Within PBEsol, rhombohedral Fe₄PbSi₃ (R3, rhombohedral) (at the lattice parameters of Fe₄GeSi₃) is found to have a mean nearest-neighbour distance of 2.251 Å and a mean Pb-site bond distance (CN = 13) of 2.603 Å.

Within PBE+D3(BJ), InGa3Se2S2 (P3m1) (+3.6% biaxial strain in the (0001) plane, other dimensions held) is found to have a mean nearest-neighbour distance of 2.497 Å, a distance from selenium to the closest atom in its first coordination shell of 2.517 Å and a longest Se bond length in the first coordination shell of 2.521 Å.

hexagonal HfWN₂ (P-6, hexagonal) (ε_biax = +2.25% in the (0001) plane, all other strains zero) was studied in r2SCAN, where its mean nearest-neighbour distance equals 2.122 Å, its distance from tungsten to the closest atom in its first coordination shell equals 2.038 Å and its longest W bond length in the first coordination shell equals 2.177 Å.

orthorhombic TaTi₃Si₄ (Pmmm, orthorhombic) (ε_biax = +1% in the (100) plane, all other strains zero) was studied in PBE, where its mean nearest-neighbour distance equals 2.617 Å, its distance from titanium to the closest atom in its first coordination shell equals 2.600 Å and its longest Ti bond length in the first coordination shell equals 2.953 Å.

Within PBEsol, GeSi5N8 (Pm) (+2.25% shear strain between [010] and [001]) is found to have a mean nearest-neighbour distance of 1.742 Å, a distance from nitrogen to the closest atom in its first coordination shell of 1.720 Å and a longest N bond length in the first coordination shell of 1.833 Å.

Within PBE, trigonal Hg₂SeTe (P3m1, trigonal) (at the lattice parameters of Cd₂SeTe) is found to have a mean nearest-neighbour distance of 2.737 Å and a mean Hg-site bond distance (CN = 4) of 2.779 Å.

Within PBEsol, trigonal W₂GeSiO₈ (P3m1, trigonal) (at the lattice parameters of Hf₂GeSiO₈) is found to have a mean nearest-neighbour distance of 1.768 Å and a mean W-site bond distance (CN = 4) of 1.872 Å.

Within PBE, trigonal Cs₃BiSbBr₉ (P3m1, trigonal) (uniaxially strained by +2.4% along [1-100], zero transverse strain) is found to have a mean nearest-neighbour distance of 3.061 Å, a distance from bismuth to the closest atom in its first coordination shell of 2.782 Å and a longest Bi bond length in the first coordination shell of 3.010 Å.

Within PBE, orthorhombic ZrAu₄ (Pnma, orthorhombic) (+3.38% shear, axes [100] and [010]) is found to have a mean nearest-neighbour distance of 2.872 Å, a distance from gold to the closest atom in its first coordination shell of 2.838 Å and a longest Au bond length in the first coordination shell of 3.067 Å.

Within PBE, cubic KAgGeF₆ (F-43m, cubic) (at the lattice parameters of KAgSiF₆) is found to have a mean nearest-neighbour distance of 2.013 Å and a mean Ge-site bond distance (CN = 6) of 1.826 Å.

Within rev-vdW-DF2, trigonal WMoSTe₃ (P3m1, trigonal) (uniaxially strained by +2% along [11-20], zero transverse strain) is found to have a mean nearest-neighbour distance of 2.632 Å, a distance from sulfur to the closest atom in its first coordination shell of 2.461 Å and a longest S bond length in the first coordination shell of 2.475 Å.

trigonal Ga₅AlP₆ (P3m1, trigonal) (ε_biax = +1% in the (0001) plane, all other strains zero) was studied in PBE, where its mean nearest-neighbour distance equals 2.400 Å, its distance from gallium to the closest atom in its first coordination shell equals 2.400 Å and its longest Ga bond length in the first coordination shell equals 2.403 Å.

Within PBEsol, orthorhombic MoPt₂ (Immm, orthorhombic) (+3% shear, axes [001] and [010]) is found to have a mean nearest-neighbour distance of 2.708 Å, a distance from molybdenum to the closest atom in its first coordination shell of 2.722 Å and a longest Mo bond length in the first coordination shell of 2.781 Å.

cubic IrSi (P2₁3, cubic) (uniaxially strained by +1% along [001], zero transverse strain) was studied in PBEsol, where its mean nearest-neighbour distance equals 2.467 Å, its distance from silicon to the closest atom in its first coordination shell equals 2.467 Å and its longest Si bond length in the first coordination shell equals 2.958 Å.

A two-dimensional crystal of SrHfSe₆ was studied in PBE, where its mean nearest-neighbour distance equals 2.811 Å, its separation of the outermost nuclei along the surface normal equals 8.815 Å, its length of lattice vector a equals 3.918 Å and its mean distance between the Se site and its first-shell neighbors equals 3.020 Å.

A two-dimensional crystal of NbS₂ (in-plane strain: +2%, biaxial) was studied in PBEsol, where its mean nearest-neighbour distance equals 2.477 Å, its separation of the outermost nuclei along the surface normal equals 3.071 Å, its distance from niobium to the closest atom in its first coordination shell equals 2.477 Å and its longest Nb bond length in the first coordination shell equals 2.477 Å.

LuB4 (P4/mbm) (on the lattice of YB4) was studied in r2SCAN, where its mean nearest-neighbour distance equals 1.902 Å and its mean Lu-site bond distance (CN = 18) equals 2.820 Å.

rhombohedral InAl₄P₃As₂ (R3m, rhombohedral) (ε_biax = +2.4% in the (0001) plane, all other strains zero) was studied in PBE, where its mean nearest-neighbour distance equals 2.444 Å, its distance from arsenic to the closest atom in its first coordination shell equals 2.499 Å and its longest As bond length in the first coordination shell equals 2.688 Å.

ErSi2 (P6/mmm) (-3% biaxial strain in the (0001) plane, other dimensions held) was studied in PBEsol, where its mean nearest-neighbour distance equals 2.486 Å, its distance from silicon to the closest atom in its first coordination shell equals 2.254 Å and its longest Si bond length in the first coordination shell equals 2.254 Å.

Within r2SCAN, tetragonal ZnIn₂Se₄ (I-4, tetragonal) (ε_biax = +2.25% in the (001) plane, all other strains zero) is found to have a mean nearest-neighbour distance of 2.532 Å, a distance from zinc to the closest atom in its first coordination shell of 2.496 Å and a longest Zn bond length in the first coordination shell of 2.496 Å.

Within PBEsol, tetragonal BaSrNb₂O₆ (P4/mmm, tetragonal) (remark: doubtful) is found to have a mean nearest-neighbour distance of 2.179 Å and a cell parameter along the c axis of 8.084 Å.

Within PBE, tetragonal AgBiGe₂P₄ (I-4, tetragonal) (ε_biax = +2% in the (001) plane, all other strains zero) is found to have a mean nearest-neighbour distance of 2.474 Å, a distance from phosphorus to the closest atom in its first coordination shell of 2.392 Å and a longest P bond length in the first coordination shell of 2.844 Å.

Within r2SCAN, tetragonal Hg₂SSe (P-4m2, tetragonal) (at the lattice parameters of Cd₂SSe) is found to have a mean nearest-neighbour distance of 2.582 Å and a mean Hg-site bond distance (CN = 4) of 2.603 Å.

Within PBEsol, cubic SnSi₃Ge₄ (P-43m, cubic) (ε_biax = -2.25% in the (111) plane, all other strains zero) is found to have a mean nearest-neighbour distance of 2.403 Å, a distance from germanium to the closest atom in its first coordination shell of 2.383 Å and a longest Ge bond length in the first coordination shell of 2.546 Å.

Within r2SCAN, cubic TiN (Fm-3m, cubic) (at the lattice parameters of InN) is found to have a mean nearest-neighbour distance of 2.331 Å and a mean Ti-site bond distance (CN = 6) of 2.331 Å.

hexagonal SbI₃ (P6₃, hexagonal) (uniaxially strained by -3.6% along [11-20], zero transverse strain) was studied in r2SCAN+D3(BJ), where its mean nearest-neighbour distance equals 2.811 Å, its distance from iodine to the closest atom in its first coordination shell equals 2.807 Å and its longest I bond length in the first coordination shell equals 3.401 Å.

orthorhombic RuP₂ (Pnnm, orthorhombic) (at the lattice parameters of RuAs₂) was studied in PBE, where its mean nearest-neighbour distance equals 2.448 Å and its mean P-site bond distance (CN = 4) equals 2.481 Å.

Within LDA, monoclinic Ga₂PSb (Cm, monoclinic) (at the lattice parameters of In₂PSb) is found to have a mean nearest-neighbour distance of 2.554 Å and a mean distance between the Ga site and its first-shell neighbors of 2.791 Å.

In2GaP3 (P3m1) (+2% biaxial strain in the (0001) plane, other dimensions held) was studied in PBE, where its mean nearest-neighbour distance equals 2.508 Å, its distance from gallium to the closest atom in its first coordination shell equals 2.397 Å and its longest Ga bond length in the first coordination shell equals 2.522 Å.

Within r2SCAN, orthorhombic RuGa (Pnma, orthorhombic) (at the lattice parameters of AuGa) is found to have a mean nearest-neighbour distance of 2.616 Å and a mean Ru-site bond distance (CN = 10) of 2.824 Å.

monoclinic RuWTi₂O₈ (Cm, monoclinic) (at the lattice parameters of HfWTi₂O₈) was studied in r2SCAN, where its mean nearest-neighbour distance equals 1.889 Å and its mean Ru-site bond distance (CN = 6) equals 2.043 Å.

Within PBEsol, ZrP2 (Pnma) (-1.5% uniaxial strain along [010], other dimensions held) is found to have a mean nearest-neighbour distance of 2.570 Å, a distance from phosphorus to the closest atom in its first coordination shell of 2.351 Å and a longest P bond length in the first coordination shell of 2.782 Å.